Calculated properties

- Co(CH3C(O)CHC(CH2)O)(acac)2 adsorbed on Si-terminated CoSi2(111), acac: acetylacetonate: RPBE//rev-vdW-DF2 (remark: the same calculation in rev-vdW-DF2 missed its lab check; some starts fell apart, so it may be short-lived) formation energy ΔEf with respect to solid cobalt and gaseous CH4, H2O and H2 20.86 eV
- cyclo-CCH(O)CH2CH2CCHCH2CH_ads at the Ir(111) surface: RPBE//rev-vdW-DF2 (remark: the same calculation in rev-vdW-DF2 missed its lab check) energy of formation from H2O(g), CH4(g) and H2(g) 10.14 eV
- Ti(N(CH3)2)(NH3) adsorbed on the N/Ti-terminated TiN(100) surface: rev-vdW-DF2 (remark: this method missed its lab check) formation energy ΔEf with respect to solid titanium and gaseous CH4, NH3 and H2 0.94 eV
- SiClF/PtSi(011), Si-terminated, axes b < a < c: rev-vdW-DF2 (remark: this method missed its lab check) ΔEf [HF(g)/SiH4(g)/HCl(g)/H2(g) reference] -2.65 eV